Calculated properties

Compound & Symmetry & Theory & Remark & Formation energy [eV/atom] & experiment \\
\hline
O2Si & P6_522 & revPBE & doubtful: it includes the strain energy of another functional's geometry & -2.66 & O2Si (α-quartz): formation enthalpy = -910.7 kJ/mol (298 K, assessed for consistency with phase equilibria) \\